According to DFT-HSE06, Rb2PdI4 in P4/mmm has a computed minimum direct band gap of 2.09 eV, a computed electronic band gap E<sub>g</sub> with SOC included of 1.67 eV and a computed SOC-corrected minimum direct gap of 1.96 eV.
At the DFT-r2SCAN level, K<sub>3</sub>NaCu<sub>2</sub>P<sub>2</sub> in Pm shows a modulus of the copper nuclear quadrupole coupling e²Qq/h of 53.0 MHz and a highest Cu NQR frequency of 26.6 MHz.
At the DFT-r2SCAN level, UNpNiOs in F-43m shows an absorption cross section per unit volume of a small sphere in water from 400 to 700 nm of 7.1 μm²/μm³ and an absorption cross section per unit volume of a small sphere in water from 700 to 1350 nm of 1.9 μm²/μm³.
At the DFT-HSE06 level, Tl<sub>3</sub>BiF<sub>6</sub> in C2/m shows a computed bandgap energy of 3.83 eV.
According to r2SCAN+rVV10 shifted to the HSE06 gap, Ba<sub>3</sub>SrPtBi<sub>2</sub> in Immm has a real part of the refractive index for E ∥ a at 589 nm of 4.11, a refractive index at 589 nm for light polarized along b of 3.95 and a n (E ∥ c, λ = 589 nm) of 2.87.
According to DFT-r2SCAN, La<sub>2</sub>ZnAl<sub>3</sub> in Fmmm has a calculated density of 4.80 g/cm^3.
At the DFT-r2SCAN level, YFeSb<sub>2</sub> in P4/nmm shows a Fermi-level density of states g(E<sub>F</sub>) in the presence of SOC of 0.35 per eV per atom.
At the DFT-r2SCAN level, YN in P63/mmc shows a stiffness coefficient c<sub>11</sub> of 184 GPa, a stiffness coefficient c<sub>12</sub> of 141 GPa, a stiffness coefficient c<sub>13</sub> of 74.2 GPa, a stiffness coefficient c<sub>33</sub> of 292 GPa and a stiffness coefficient c<sub>44</sub> of 103 GPa.